Calculated properties

| compound | space group | case | measured | method | remark | result |
|---|---|---|---|---|---|---|
| Pd(001) on TiSi(001) | - | - | - | r2SCAN+rVV10 | this method failed its lab check | ideal work of separation 4.26 J m-2; W_adh (upper limit 2 × metal surface energy) 4.20 J m-2; Young contact angle θ_Y 0 deg |
| Pm-3m ScAl3(111) on P3121 GaAsO4(0001) | - | - | - | r2SCAN+rVV10 | this method failed a lab check: work of separation | ideal work of separation 1.82 J m-2 |
| Pm-3m LaZn(110) on F-43m HoAuSn(110) | - | - | - | r2SCAN+rVV10 | this method failed a lab check: work of separation | ideal work of separation 2.18 J m-2 |
| Al-doped PtSi(110)/Si(111) interface (Al on Si site) | - | 2D concentration of 0.65×10¹⁴ atoms per cm² | - | r2SCAN | an idealized interface; this method failed its lab check | energy of segregation from the silicon interior to the interface -1.92 eV; E_seg (relative to bulk PtSi) 0.04 eV; ΔSBH for electrons (doped − undoped) 0.03 eV |
| amorphous SiO2/largely crystalline HfO2 with an oxide layer of 50% Ca and 50% Nb, at 3.6×10¹⁴ cations/cm² | - | - | - | r2SCAN with HSE06's opening | a learned potential made the glass; this method failed its lab check | calculated band gap of the slab 4.455 eV |
| Al0.6875Ga0.3125As/Al0.5625Ga0.4375As0.4375P0.5625 (substrate: GaAs(001)) | - | - | - | HSE06+SOC | - | E_c(Al0.5625Ga0.4375As0.4375P0.5625) - E_c(Al0.6875Ga0.3125As) -0.207 eV; E_v(Al0.6875Ga0.3125As) - E_v(Al0.5625Ga0.4375As0.4375P0.5625) 0.111 eV; calculated band gap E_g of Al0.6875Ga0.3125As 1.954 eV; calculated band gap E_g of Al0.5625Ga0.4375As0.4375P0.5625 1.858 eV |
| monoclinic Pt5Se4(001) on top of tetragonal InGaSb2(100) [zincblende (110)] | - | - | - | r2SCAN+rVV10 with HSE06 band edges | this method failed a lab check: a barrier's change between two metals on one substrate | n-type Schottky barrier height 0.17 eV; p-type Schottky barrier height -0.06 eV |
| hexagonal Pr(0001)/orthorhombic SnS(100) junction | - | - | - | r2SCAN+rVV10 | - | d_min (film–substrate) 2.84 Å; interface dipole potential -0.25 eV |
| amorphous Hf0.8Al0.2O1.38N0.35 on 4H-SiC | - | - | - | dielectric-dependent PBE0 | a learned potential made the glass | calculated forbidden gap width of the dielectric 4.871 eV |
| β-Al0.5Ga1.5O3/β-Al1.25In0.5Ga0.25O3 on β-Al1.25In0.5Ga0.25O3(001) | - | - | - | a dielectric-dependent hybrid+SOC | - | E_c(β-Al1.25In0.5Ga0.25O3) - E_c(β-Al0.5Ga1.5O3) 0.125 eV; calculated band gap E_g of β-Al0.5Ga1.5O3 5.291 eV; calculated band gap E_g of β-Al1.25In0.5Ga0.25O3 5.581 eV |
| amorphous Al2O3 with a W3Zr overlayer | - | - | - | r2SCAN | a learned potential made the glass | separated-electrode WF 3.562 eV; W_sep (unrelaxed) 2.929 J m-2 |
| I-42d CuInS2(110) on F-43m ZnSe(110) | - | - | - | r2SCAN+rVV10 | - | work of separation W_sep 1.16 J m-2; closest approach of atoms across the junction 2.32 Å; interface dipole energy 0.02 eV |
| Ag(110)/single-layer α-In2Se3 (tetrahedral In down) | - | - | - | r2SCAN+rVV10 | - | W_ad (unrelaxed) 0.577 J m-2; sheet-to-surface distance 2.523 Å; work function Φ of the contact 4.183 eV; vacuum level (VL) shift due to the added sheet 1.258 eV |
| Bi(0001) on CaO(001) (rock salt structure) | - | - | - | r2SCAN+rVV10 | this method failed a lab check: a work of adhesion's change between two substrates | ideal work of separation 0.36 J m-2; W_adh (upper limit 2 × metal surface energy) 0.36 J m-2; Young contact angle θ_Y 81 deg |
| P21/c HfO2(10-1) on P63/mmc BN(0001) | - | - | - | r2SCAN+rVV10 with HSE06 band edges | - | E_v(HfO2) - E_v(BN) -1.07 eV; E_c(HfO2) - E_c(BN) -0.92 eV |
| CdI2 on GaS | - | - | - | r2SCAN+rVV10 | - | binding energy E_b 10.72 meV/Å²; separation between the two sheets 3.616 Å; interface dipole energy -0.021 eV |
| tetragonal ZnGeAs2(101) with a tetragonal CdSnP2(101) overlayer, lattice match 3 | - | - | - | r2SCAN+rVV10 with HSE06 band edges | not checked against measurements | E_v(CdSnP2) - E_v(ZnGeAs2) -0.45 eV; E_c(CdSnP2) - E_c(ZnGeAs2) -0.27 eV |
| ZnTe | F-43m | - | band gap = 2.28 eV (zincblende, 300 K) | HSE06 | - | calculated E_g^SOC 2.05 eV |
| largely disordered PbRu on amorphous ZrO2 with 2 O/nm² between them | - | - | - | r2SCAN | a learned potential made the glass | separated-electrode WF 4.536 eV; W_sep (unrelaxed) 1.456 J m-2 |
| La3Sn7/α-Ga2O3(0001) Schottky contact | - | - | - | r2SCAN | - | interfacial energy -1.05 J m-2 |
| Mg/AlGaN2(10-10) Schottky contact | - | - | - | r2SCAN | - | interfacial energy 0.09 J m-2 |
| WSTe/MoSSe bilayer | - | - | - | r2SCAN+rVV10 | - | binding energy E_b 18.34 meV/Å²; separation between the two sheets 3.754 Å; interface dipole energy -0.116 eV |
| amorphous HfSiO4 with a crystalline TaZrN2 overlayer | - | - | - | r2SCAN | a learned potential made the glass | separated-electrode WF 4.296 eV; W_sep (unrelaxed) 0.794 J m-2 |
| Pm-3m SmRh(111) on Pnma BaCu2Se2(001) | - | - | - | r2SCAN+rVV10 with HSE06 band edges | this method failed a lab check: a barrier's change between two metals on one substrate; 4f levels left out | n-type Schottky barrier height 1.35 eV; p-type Schottky barrier height 0.34 eV |
| AuGa/β-Ga2O3(001) Schottky contact | - | - | - | r2SCAN with HSE06 band edges | this method failed its lab check | n-type Schottky barrier height 1.10 eV; p-type Schottky barrier height 3.08 eV |
| Co(0001) on Sc2Si2O7(110) | - | - | - | r2SCAN+rVV10 | this method failed a lab check: a work of adhesion's change between two substrates | ideal work of separation 0.96 J m-2; W_adh (upper limit 2 × metal surface energy) 0.96 J m-2; Young contact angle θ_Y 129 deg |
| Zr2Rh/GaAs(110) Schottky contact | - | - | - | r2SCAN with HSE06 band edges | this method failed its lab check | n-type Schottky barrier height 0.45 eV; p-type Schottky barrier height 0.78 eV |
| cubic ZnTe(100) with a cubic GaSb(100) overlayer, lattice match 2 | - | - | the interface of GaSb with ZnTe: conduction band offset = 1.25 eV (in size, crystalline ZnTe on GaSb(110), photoemission) | r2SCAN+rVV10 with HSE06 band edges | this method missed its lab check | E_c(GaSb) - E_c(ZnTe) -0.90 eV |
| orthorhombic IrSi(101)/cubic HoTe(100) junction | - | - | - | r2SCAN+rVV10 | - | ideal work of separation 2.23 J m-2; d_min (film–substrate) 2.68 Å; work function difference (IrSi minus HoTe) 1.77 eV |
| tetragonal TiAl3(112)/trigonal La2O3(01-11) junction | - | - | - | r2SCAN+rVV10 | - | d_min (film–substrate) 1.85 Å; interface dipole potential 2.08 eV |
| rhombohedral NiS(11-20)/orthorhombic PtSi(100) junction | - | - | - | r2SCAN+rVV10 | - | ideal work of separation 1.75 J m-2; d_min (film–substrate) 2.15 Å; work function difference (NiS minus PtSi) 0.52 eV |
| Cu3Au-type VIr3(110) on top of tetragonal PbTiO3(100) | - | - | - | r2SCAN+rVV10 with HSE06 band edges | this method failed a lab check: a barrier's change between two metals on one substrate | n-type Schottky barrier height 0.92 eV; p-type Schottky barrier height 1.93 eV |